compound, system, functional, remark, result
gaseous GaMe2(CF3), name: dimethyl(trifluoromethyl)gallium, G0W0@ωB97X-D3(BJ)//ωB97X-D3(BJ), not checked against measurements, "binding energy of occupied level 14 (counted from the highest, with levels of like energy grouped) 37.2 eV; binding energy of occupied level 15 (counted from the highest, with levels of like energy grouped) 39.8 eV"
gaseous In(CH2Ph)Cl2, name: (benzyl)dichloroindium, G0W0@ωB97X-D3(BJ)//ωB97X-D3(BJ), not checked against measurements, "binding energy of occupied level 14 (counted from the highest, with levels of like energy grouped) 15.9 eV; binding energy of occupied level 15 (counted from the highest, with levels of like energy grouped) 17.4 eV; binding energy of occupied level 16 (counted from the highest, with levels of like energy grouped) 19.4 eV; binding energy of occupied level 17 (counted from the highest, with levels of like energy grouped) 20.0 eV; binding energy of occupied level 18 (counted from the highest, with levels of like energy grouped) 22.0 eV; binding energy of occupied level 19 (counted from the highest, with levels of like energy grouped) 23.6 eV"
gaseous GaCl3(NHMe2), name: trichloro(dimethylamine)gallium, G0W0@ωB97X-D3(BJ)//ωB97X-D3(BJ), not checked against measurements, "binding energy of occupied level 14 (counted from the highest, with levels of like energy grouped) 24.1 eV; binding energy of occupied level 15 (counted from the highest, with levels of like energy grouped) 24.3 eV; binding energy of occupied level 16 (counted from the highest, with levels of like energy grouped) 24.7 eV; binding energy of occupied level 17 (counted from the highest, with levels of like energy grouped) 27.0 eV; binding energy of occupied level 18 (counted from the highest, with levels of like energy grouped) 27.1 eV; binding energy of occupied level 19 (counted from the highest, with levels of like energy grouped) 30.5 eV"
gaseous AlCl2(OtBu), name: (tert-butoxo)dichloroaluminium, G0W0@ωB97X-D3(BJ)//ωB97X-D3(BJ), not checked against measurements, "binding energy of occupied level 14 (counted from the highest, with levels of like energy grouped) 19.1 eV; binding energy of occupied level 15 (counted from the highest, with levels of like energy grouped) 22.7 eV; binding energy of occupied level 16 (counted from the highest, with levels of like energy grouped) 25.2 eV; binding energy of occupied level 17 (counted from the highest, with levels of like energy grouped) 25.2 eV; binding energy of occupied level 18 (counted from the highest, with levels of like energy grouped) 30.8 eV"